With r²SCAN, we obtain for cleavage on the (010) plane of IrSi (space group Pnma) (MnP-type structure, axes b < a < c) (remark: this method missed its lab check; r2SCAN probably overstates the clean faces' magnetism; leaves out plastic flow and lattice trapping) a mode I critical stress intensity factor from the Griffith criterion, minimized over crack-front directions of 0.91 MPa m^0.5 and a Griffith fracture toughness K_Ic (max. over crack front orientations) of 0.97 MPa m^0.5. Calculations on the surface reaction C5H5* → cyclo[CCHCHCHCH]* + H* on NiAl(100) (Al termination) with rev-vdW-DF2 (remark: this method missed its lab check; a much lower path may exist) yield an activation energy (E$_a$) relative to the adsorbed reactant state of 1.55 eV. With HSE, we obtain for a Ga dangling bond (backed by three N) with added CH3 near the interface of Si3N4 on the polar faces of GaN (0.6 Å into the GaN from interface 1, the Ga face, (0001), of GaN against Si3N4) (remark: one site in one model; the site was built around H, so may be tight; a lower structure may be missing; its depth differs with its charge; not checked against measurements) a passivation reaction energy (negative if exothermic) exchanging atoms with graphite and H2 molecules (Fermi level at mid-gap of GaN) of 0.65 eV and a passivation reaction energy (negative if exothermic) from CH$_4$, releasing 1/2 H$_2$, Fermi level at mid-gap of GaN of 2.02 eV. Calculations on a single Zr adatom on the Au(100) surface with transition-state theory on RPBE with r²SCAN+rVV10's prefactor (remark: the same calculation in r2SCAN+rVV10 missed its lab check on barriers; the adatom is metastable, as it's lower once it enters or rearranges the surface; the prefactor is assumed, and may be tenfold off; only a scale, as the barrier is under 3 kT) yield an atomic exchange rate per path, adatom with surface atom, at 25 °C of 3.5e+12 s⁻¹, an atomic exchange rate per path, adatom with surface atom, at 100 °C of 3.6e+12 s⁻¹, an atomic exchange rate per path, adatom with surface atom, at 250 °C of 3.8e+12 s⁻¹ and an atomic exchange rate per path, adatom with surface atom, at 400 °C of 3.9e+12 s⁻¹. Calculations on Mn on Ga's site next to interstitial Li in wurtzite GaN (space group P63mc) (charge +1, spin 2, about C1 symmetry, nucleus: Ga with 4 N at 1.93 to 1.99 Å, 3.06 Å from the atom with the most spin) with PBEsol on HSE06 geometries (remark: the isotropic part lacks core polarization) yield a ⁶⁹Ga isotropic hyperfine coupling of 18.3 MHz and a ⁶⁹Ga anisotropic hyperfine parameter b (A∥ = a + 2b) of 1.25 MHz. With rev-vdW-DF2, we obtain for SiHI$_2$(ads) on TiSi$_2$(111) (C54 phase, Si-terminated, precovered with N(CH$_3$)$_2$ at 3.7 × 10¹⁴ cm⁻²) (1.36 nm² cell) (remark: this method missed its lab check on clean surfaces; the layer rearranges into a higher form than its reference, and a lower one may exist) a formation energy relative to HI(g), SiH$_4$(g) and H$_2$(g) of -1.86 eV and an E$_{ads}$ − E$_{ads}$(clean surface), positive if weaker of 0.62 eV. With r²SCAN molecular dynamics, we obtain for the recoil ejection of NH from the surface of β-Si$_3$N$_4$(0001) with 6.0 F per nm² and 6.0 NH per nm² (kick 25° from the outward normal at a random open azimuth to the group NH as a whole, which has 2 N-Si bonds to the surface and whose N lies 1.32 Å below the highest atom, 1.50 nm² cell at 0 K, one trajectory after a recoil of 11.47 eV) a potential energy change at 63.46 fs of 7.76 eV. Calculations on CsCl-type RuAl(110) on both sides of 7 atomic planes of N-terminated rock-salt TaN(111) (listed from the bottom up, matched at 8:12:8 surface cells, strained by up to 3%, each crystal's close-packed rows turned from the last one's by 7° then 7°) with r²SCAN + Landauer transport (remark: this method missed its lab check on sharp joins of pure metals; an idealized interface; a form of nearly equal energy has another resistance; a layer is distorted or partly rebuilt; it has moments that may be an artifact) yield an areal resistance of 28.5 fΩ m², an average electron reflection coefficient of 97.5 % and a G/A (Landauer) of 0.03422 ×10¹⁵ S/m².